We ran transition-state theory on r2SCAN+rVV10 on tetrakis(dimethylamido)zirconium adsorbed on clean Mo(110) (surface cell area 1.12 nm²) (remark: crowded by its periodic images) and found that its Arrhenius activation energy for molecular desorption (250 °C) is 3.86 eV, its log10 of the prefactor of molecular desorption in s⁻¹ at 250 °C is 23.5, its decadic logarithm of the molecular desorption rate constant in s⁻¹ at 150 °C is -22.5, its decadic logarithm of the molecular desorption rate constant in s⁻¹ at 250 °C is -13.7, its decadic logarithm of the molecular desorption rate constant in s⁻¹ at 350 °C is -7.8 and its decadic logarithm of the molecular desorption rate constant in s⁻¹ at 450 °C is -3.5.
We ran DFT-r2SCAN on ytterbium-doped tetragonal HfO2 (space group P42/nmc) with Yb on 6.25% of its cation sites and compensating vacancies on 1.56% of its O sites (zero stress, one Hf30Yb2O63 special quasirandom structure (SQS)) (remark: the same calculation in r2SCAN+rVV10 missed its lab check; the tetragonal cell has distorted in this method) and found that its energy relative to the polar o-phase (Pca2_1) is 45.3 meV per formula unit.
We ran r2SCAN+rVV10 on an O atom (bonded to H and C; donating an H bond to O) of intact adsorbed HCOOH on amorphous HfO2 with 6.7 OH per nm² (coverage 0.84 per nm²) (remark: one small patch, and a learned potential made the glass; at best metastable, as a reacted form is lower) and found that its r(O-H) is 1.06 Å, its r(O-C) is 1.29 Å, its H···O distance as donor D in D–H···O is 1.43 Å and its height relative to the topmost heavy atom of the surface before adsorption is -0.9 Å.
When Se_Si in diamond cubic silicon (defect charge +1, spin moment 1 μB, 1×10²⁰ defects per cm³, phonon-electron scattering not included) is calculated with HSE06 (partly with r2SCAN force constants) + T-matrix and Boltzmann transport (remark: the same calculation in r2SCAN missed its lab check on dopants that give free carriers; leaves out scattering by the defect's spin or reorientation; from a small supercell, whose images affect the defect strongly), the LTC at 300 K with a 20 nm boundary MFP is 12.9 W/m·K, the LTC at 300 K with a 100 nm boundary MFP is 22.9 W/m·K and the LTC at 300 K with a 1000 nm boundary MFP is 35.2 W/m·K.
We ran DFT-r2SCAN on wurtzite Al0.75Sc0.25N co-doped with Ca (4.17% of cation sites) and Zr (4.17% of cation sites) (fully relaxed, single Al32Sc12Zr2Ca2N48 SQS, single domain) (remark: the same calculation in r2SCAN+rVV10 missed its lab check) and found that its piezoelectric coefficient d33 is 16.8 pm/V, its piezoelectric coefficient d31 is -6.4 pm/V, its piezoelectric coefficient d15 is -3.1 pm/V and its substrate-clamped piezoelectric response d33,f along c is 9.79 pm/V.
When interstitial N at the coincidence interface of Si-terminated CoSi2(111) with N-terminated wurtzite AlN(000-1) (energetically preferred interstitial site, solute coverage of one atom per 1.10 nm², surface unit cells matched 9:13, relative rotation 13.9°, 0.7% and 0.7% strain on AlN) is calculated with DFT-r2SCAN (remark: not checked against measurements; an idealized interface, with no sites tried inside the AlN), the energy change on segregation from an interstitial site in bulk CoSi2 (negative if energetically favourable) is -2.32 eV.
We ran optB88-vdW//rev-vdW-DF2 on CH3O* → CH3* + O* on Ni/Si-terminated NiSi(111) (remark: not checked against measurements) and found that its ΔEr (each adsorbed species calculated separately) is -1.39 eV.
When the gas-phase reaction TeEt2 + HF → TeEtF + C2H6 is calculated with CCSD(T)//PBE0-D3(BJ) (remark: not checked against measurements; the barrier from the reactants' complex may be much higher), the ΔH^‡ at 298 K for one step, referenced to isolated reactants is 227.2 kJ mol⁻¹.